- N_O defect in a-In-Ga-Zn-O with a cation ratio of In:Ga:Zn = 5:1:3, site mean: HSE06 (relaxed in HSE06) (remark: a learned potential made the glass; not checked against measurements, and a related check on crystals missed) effective correlation energy U -0.03 eV
- interstitial H near the Ge(001)/SiO2 interface, on the a-SiO2 side, 0.4 Å from interface 2, bonds to O: 1 at charge +1, 1 at charge -1: r²SCAN (remark: one site in one model; includes a wider rearrangement of the stack; its rebonding leaves an atom further out short of a bond; the H stays a proton, with its electrons on the stack's own atoms; its depth differs with its charge; the same calculation in HSE06 missed its lab check) effective correlation energy U (charge 0) -0.79 eV
- a Ga vacancy near the interface of SiO2 on GaN(1-100), 1.5 Å into the GaN from interface 2, at a site bonded to 4 N: TASK (remark: one site in one model; the same calculation in HSE06 missed its lab check) effective correlation energy U (charge -1) 0.48 eV
- oxygen vacancy (V_O) close to the interface of arsenic-terminated GaAs(001) with Al2O3, 4.7 Å inside the amorphous Al2O3 layer from interface 1, the top As-terminated (001) GaAs face, 2 Al neighbours bonded: TASK (remark: one site in one model; a lower structure may be missing; the same calculation in HSE06 missed its lab check) effective correlation energy U (charge +1) -0.67 eV
- oxygen vacancy (V_O) close to the interface of arsenic-terminated In0.5Ga0.5As(001) with Al2O3, 1.8 Å inside the amorphous Al2O3 layer from interface 1, the top As-terminated (001) In0.5Ga0.5As face, 4 Al neighbours bonded: TASK (remark: one site in one model; the carrier is trapped on other atoms nearby; the same calculation in HSE06 missed its lab check) effective correlation energy U (charge 0) 1.46 eV
- V_Ga near the interface of pseudomorphic In0.5Ga0.5As on InP(001), 8.1 Å into the In0.5Ga0.5As from interface 1, site bonded to 4 As: HSE06 (remark: one site in one model; a broken-symmetry spin state; this method missed its lab check) effective correlation energy U (charge -2) 0.32 eV
- interstitial-type O defect near the boundary of non-crystalline Al2O3 on non-crystalline In3GaZn2O8, 2.7 Å into the amorphous In3GaZn2O8 from interface 1, bonded to 1 In + 1 O + 1 Zn at charge +1, bonded to 2 Ga + 1 In at charge -2: HISS (remark: one site in one model; the defect moves or rebonds away from this site; not converged with the cell's size; its depth differs with its charge; the same calculation in HSE06 missed its lab check) effective correlation energy U (charge 0) 1.21 eV
- O vacancy near the amorphous-Al2O3/bixbyite-In2O3(001) interface, 3-coordinated site (all Al) in amorphous Al2O3, 3.1 Å away from interface 2: HSE06 (remark: one site in one model; not converged with the cell's size; a lower structure may be missing; this method missed its lab check) effective correlation energy U (charge +1) -1.40 eV
- arsenic vacancy (V_As) in the vicinity of the HfO2/GaAs(110) interface, depth 7.1 Å into GaAs from interface 1 (top GaAs(110)/HfO2 interface), bonded to 4 Ga: r²SCAN (remark: one site in one model; the defect moves or rebonds away from this site; the same calculation in HSE06 missed its lab check) effective correlation energy U (charge -1) 0.53 eV, effective correlation energy U (charge -2) -0.39 eV
- substitutional N on an O site near the amorphous Al2O3/amorphous InGaZn4O7 interface, site with 1 Al, 2 Ga and 1 Zn neighbors in amorphous InGaZn4O7, 1.0 Å away from interface 1: HSE06 (remark: one site in one model; includes a wider rearrangement of the stack; not converged with the cell's size; this method missed its lab check) effective correlation energy U (charge +3) 0.20 eV
- near-interface Hf_Si in the HfO2/Si(001) system, 2.7 Å into the Si from interface 2, the lower (001) face of Si against HfO2, at a site bonded to 4 Si: HISS (remark: one site in one model; not converged with the cell's size) effective correlation energy U (charge 0) 1.60 eV
- a Ga vacancy near the interface of pseudomorphic Al0.5Ga0.5N on GaN(0001), 1.0 Å into the Al0.5Ga0.5N from interface 2, the N face, (000-1), of GaN against Al0.5Ga0.5N, at a site bonded to 4 N: TASK (remark: one site in one model; the defect moves or rebonds away from this site; a broken-symmetry spin state; the same calculation in HSE06 missed its lab check) effective correlation energy U (charge +2) -1.08 eV, effective correlation energy U (charge +1) 0.61 eV
- interstitial-type C defect near the boundary of non-crystalline HfO2 on non-crystalline InGaZn4O7, 4.5 Å into the amorphous InGaZn4O7 from interface 2, bonded to 3 O at charge +4, bonded to 1 Ga + 2 O at charge +2: TASK (remark: one site in one model; includes a wider rearrangement of the stack; the defect moves or rebonds away from this site; not converged with the cell's size; the same calculation in HSE06 missed its lab check) effective correlation energy U (charge +3) -1.07 eV
- interstitial O in amorphous In-Ga-Zn oxide (In:Ga:Zn = 4:1:1), at a site where it rests at charge 0 as a peroxide ion, with O bonded to Ga at 2.00 Å, In at 2.26 Å, Zn at 2.30 Å, and O bonded to Zn at 1.99 Å, Ga at 2.03 Å, In at 2.28 Å: HISS (remark: a learned potential made the glass; not checked against measurements, and a related check on crystals missed; a single hole may be bound too weakly; one site in one model; includes a lasting rearrangement of the glass) effective correlation energy U 0.20 eV
- substitutional Si on the C site near the interface of SiO2 on the polar faces of 4H-SiC, model 3, site bound to 4 Si in 4H-SiC, 6.4 Å from interface 1, where its (0001) silicon face meets SiO2: HISS (remark: one site in one model; the same calculation in HSE06 missed its lab check) effective correlation energy U (charge +1) 0.67 eV
- interstitial-type O defect near the boundary of non-crystalline HfO2 on non-crystalline InGaZnO4, 5.5 Å from interface 2 in a-HfO2, coordinated by 2 Hf and 1 O in the +2 charge state and by 3 Hf in the -2 charge state: HISS (remark: one site in one model; the defect moves or rebonds away from this site; its depth differs with its charge; the same calculation in HSE06 missed its lab check) effective correlation energy U (charge +1) -0.41 eV, effective correlation energy U (charge 0) 1.18 eV
- As vacancy near the pseudomorphic In0.5Al0.5As/In0.5Ga0.5As(001) interface, in the In0.5Al0.5As, 2.2 Å away from interface 1, site bonded to 2 aluminum and 2 indium atoms: HISS (remark: one site in one model; the defect moves or rebonds away from this site; includes a wider rearrangement of the stack; not converged with the cell's size; the same calculation in HSE06 missed its lab check) effective correlation energy U (charge -2) -0.19 eV
- self-trapped holes (a peroxide at charge +2) in amorphous Ga-Zn oxide (Ga:Zn = 1:1), within a few Å of a VBM O site, initial bond lengths: O–Ga 1.85 Å, O–Zn 1.92 and 2.04 Å: HSE06 (remark: a learned potential made the glass; not checked against measurements, and a related check on crystals missed; a single hole may be bound too weakly; one site in one model; a lower form of another sort isn't counted) effective correlation energy U -1.43 eV
- tungsten vacancy close to the a-HfO2/ML-WSe2 interface, in monolayer WSe2, 3.2 Å from interface 1, coordinated by 6 Se: r²SCAN+rVV10 (remark: one site in one model; the carrier is trapped on other atoms nearby; not converged with the cell's size; the same calculation in HSE06 missed its lab check) effective correlation energy U (charge -2) 0.34 eV
- interstitial-type H defect near the boundary of non-crystalline ZrO2 on non-crystalline Al2O3, 4.7 Å deep in the amorphous Al2O3 measured from interface #2, number of bonds: 1 to O for charge +1 e, 2 to Al for charge -1 e: TASK (remark: one site in one model; its depth differs with its charge; the same calculation in HSE06 missed its lab check) effective correlation energy U (charge 0) -3.37 eV
- V_Ga near the interface of pseudomorphic Al0.25Ga0.75N on GaN(0001), 3.6 Å inside GaN from its Ga-polar (0001) interface with Al0.25Ga0.75N (interface 1), bonded to 4 N: HISS (remark: one site in one model; the defect moves or rebonds away from this site; a broken-symmetry spin state; the same calculation in HSE06 missed its lab check) effective correlation energy U (charge +2) -1.25 eV, effective correlation energy U (charge +1) 1.00 eV
- interstitial H near the interface of HfO2 on Ge(001), 5.3 Å into the Ge from interface 2, the lower (001) face of Ge against HfO2, bonded to 2 Ge at charge +1, bonded to 1 Ge at charge -1: HISS (remark: one site in one model; its depth differs with its charge; the same calculation in HSE06 missed its lab check) effective correlation energy U (charge 0) -0.34 eV
- O vacancy near the interface in Hf0.5Zr0.5O2/SiO2/Si(001), 1.0 Å into amorphous SiO2 from interface 4, the lower (001) face of Si against SiO2, site bonded to 2 Si: TASK (remark: one site in one model; not converged with the cell's size; the same calculation in HSE06 missed its lab check) effective correlation energy U (charge +1) -2.07 eV
- nitrogen substituting for oxygen in amorphous indium zinc oxide with In:Zn = 5:1, at the oxygen site whose three bonds to indium measured 2.05, 2.09 and 2.09 Å before defect formation: HSE06 (remark: a learned potential made the glass; not checked against measurements, and a related check on crystals missed; a single hole may be bound too weakly; one site in one model; may include the glass's own relaxation; includes a lasting rearrangement of the glass) effective correlation energy U -0.74 eV